Calculated properties

| crystal | symmetry | functional | result |
|---|---|---|---|
| triclinic ZnNbF6 | #2 | r²SCAN+U | ρ 4.27 g/cc |
| orthorhombic Zr5FeAu2 | #69 | DFT-r2SCAN | ρ 9.34 g/cc; energy relative to the most stable decomposition products 114 meV per atom; cohesive energy (E_coh) 5.27 eV per atom; density of states at the Fermi level 0.95 per eV per atom |
| orthorhombic NiCoIr2O6 | #31 | r²SCAN+U | ρ 9.77 g/cc; energy relative to the most stable decomposition products 62 meV per atom; density of states at the Fermi level 0.29 per eV per atom |
| K2RuNb3O11 | P1 | DFT-r2SCAN | ρ 5.01 g/cc; energy relative to the most stable decomposition products 42 meV per atom; cohesive energy (E_coh) 5.85 eV per atom |
| orthorhombic MnFeO2(OH) | #61 | r²SCAN+U+rVV10 | ρ 4.59 g/cc; energy relative to the most stable decomposition products 43 meV per atom |
| trigonal Al2RuO5 | #164 | DFT-r2SCAN | ρ 4.15 g/cc; energy relative to the most stable decomposition products 272 meV per atom; cohesive energy (E_coh) 5.70 eV per atom; density of states at the Fermi level 0.18 per eV per atom |
| tetragonal BaAgO2 | #123 | DFT-HSE06 | ρ 6.88 g/cc; energy relative to the most stable decomposition products 75 meV per atom |
| triclinic LaNi2NO5 | #1 | r²SCAN+U | ρ 5.13 g/cc; energy relative to the most stable decomposition products 62 meV per atom |
| LaMoGa | Cmcm | DFT-r2SCAN | ρ 7.05 g/cc; energy relative to the most stable decomposition products 48 meV per atom; cohesive energy (E_coh) 4.55 eV per atom; density of states at the Fermi level 0.56 per eV per atom |
| monoclinic SnSe5 | #12 | r²SCAN+rVV10 | ρ 5.61 g/cc; energy relative to the most stable decomposition products 102 meV per atom; cohesive energy (E_coh) 2.95 eV per atom |
| NiHf(BO3)2 | R-3 | r²SCAN+U | ρ 6.09 g/cc; energy relative to the most stable decomposition products 0 meV per atom |
| tetragonal YScPa2O8 | #123 | DFT-r2SCAN | ρ 8.10 g/cc; energy relative to the most stable decomposition products 19 meV per atom; cohesive energy (E_coh) 7.58 eV per atom |
| cubic FeAlSb | #216 | r²SCAN+rVV10 | ρ 6.25 g/cc |
| orthorhombic Sc4ZrN2 | #71 | DFT-r2SCAN | ρ 4.18 g/cc; energy relative to the most stable decomposition products 96 meV per atom; cohesive energy (E_coh) 5.65 eV per atom; density of states at the Fermi level 0.57 per eV per atom |
| Al2HfSe5 | C2/m | r²SCAN+rVV10 | ρ 5.18 g/cc; energy relative to the most stable decomposition products 17 meV per atom; cohesive energy (E_coh) 4.65 eV per atom |
| orthorhombic K3SmSb2 | #72 | r²SCAN+rVV10 | ρ 3.31 g/cc; energy relative to the most stable decomposition products 61 meV per atom |